Cr (Pm-3n), dilute Ga solute / DFT-r2SCAN / change of volume by one atom of Ga on Cr's site: 1.6 Å³